compound & space group & system & functional & remark & result \\
\hline
MgAuZn2 & Cmcm & - & r²SCAN & - & Au quadrupolar coupling magnitude 89.5 MHz; highest Au NQR frequency 48.2 MHz \\
hexagonal BiTi & P6$_3$/mmc, #194 & - & r²SCAN & The state that began with all its spins parallel has lost its moments, and lies 12 meV per spin above this order in r2SCAN, which is far less than parallel spins do in the model. So its spins don't follow the model, and none of these values can be relied on & T$_N$ 91 K \\
trigonal Fe$_2$Rh & P-3m1, #164 & - & r²SCAN + SOC & - & Rh orbital magnetic moment (spin quantization axis along c) 0.064 μB; Rh orbital moment for magnetization along the a axis 0.063 μB \\
PtCr2Te6 & P-31m & - & r²SCAN+rVV10 & - & principal component of the electric field gradient at the platinum site 1.58 ×10²¹ V/m²; platinum electric field gradient (EFG) asymmetry parameter 0.00 \\
CuAlO$_2$(11-20) [R-3m]/SiO$_2$(101) [P4$_1$2$_1$2] interface & - & - & r²SCAN+rVV10 & - & work per unit area to separate the interface into two free surfaces 1.83 J/m2; interfacial dipole energy -0.59 eV \\
hexagonal Au$_3$Hf$_3$Ni$_2$ & P-62m, #189 & - & r²SCAN & - & hafnium electric field gradient (EFG) asymmetry parameter 0.61; highest Hf NQR frequency 172 MHz \\
Sc4CuAu2Zn & R-3m & 197Au Mössbauer spectrum & r²SCAN & - & Au quadrupole splitting 0.03 mm/s; principal component of the electric field gradient at the gold site 0.32 ×10²¹ V/m²; gold electric field gradient (EFG) asymmetry parameter 0.00 \\
monoclinic AuCu$_2$Zn$_2$ & C2/m, #12 & 197Au Mössbauer spectroscopy & r²SCAN & - & Au quadrupole splitting -1.31 mm/s; principal component of the electric field gradient at the gold site -12.2 ×10²¹ V/m²; gold electric field gradient (EFG) asymmetry parameter 0.21 \\
tetragonal Al$_4$CrMn & P4/mmm, #123 & - & r²SCAN + SOC & - & magnetic anisotropy constant K -0.29 MJ/m³; magnetocrystalline anisotropy energy -0.075 meV per magnetic atom \\
triclinic CuPdS$_4$ & P-1, #2 & - & r²SCAN+rVV10 & - & energy above the hull (EAH) 70 meV per atom; energy of cohesion 3.69 eV/atom; DOS at the Fermi level 0.34 per eV per atom; band-structure Sommerfeld coefficient γ$_{band}$ 4.74 mJ/(mol K²); density ρ 4.31 g/cm3 \\
cubic AuBa$_2$LaO$_6$ & Fm-3m, #225 & hole transport & HSE06 + SOC & - & thermopower at room temperature for a doping level of 1e+18 cm⁻³ 726 μV K⁻¹; thermopower at room temperature for a doping level of 1e+19 cm⁻³ 528 μV K⁻¹; thermopower at room temperature for a doping level of 1e+20 cm⁻³ 331 μV K⁻¹; thermopower at room temperature for a doping level of 1e+21 cm⁻³ 147 μV K⁻¹ \\
monoclinic FO$_2$V & Cc, #9 & - & r²SCAN & - & root-mean-square displacement of fluorine atoms along a at 298 K 0.102 Å; rms displacement of F along the b axis at 298 K 0.096 Å; r.m.s. amplitude of thermal vibration of F along the c-axis at T = 298 K 0.100 Å \\
monoclinic Cu$_3$O$_4$ & P2$_1$/c, #14 & - & HSE06 & - & calculated electronic band gap 0.4 eV \\
monoclinic Ag$_2$In$_2$SeTe$_3$ & C2, #5 & - & r²SCAN+rVV10 & - & rms vibrational amplitude of silver along a single axis at T = 298 K 0.192 Å; rms vibrational amplitude of indium along a single axis at T = 298 K 0.138 Å; rms vibrational amplitude of tellurium along a single axis at T = 298 K 0.140 Å; rms vibrational amplitude of selenium along a single axis at T = 298 K 0.139 Å \\
Bi2S6O21 & P-1 & Pb on Bi's site, site 2i at 0.08 0.09 0.26, in the growth that favours it most & r²SCAN with HSE06 band edges & further charges may be stable & defect formation enthalpy with the Fermi energy at midgap -0.42 eV \\
LaNi3PtB & P6/mmm & - & r²SCAN & - & principal component of the electric field gradient at the platinum site -17.7 ×10²¹ V/m²; platinum electric field gradient (EFG) asymmetry parameter 0.00 \\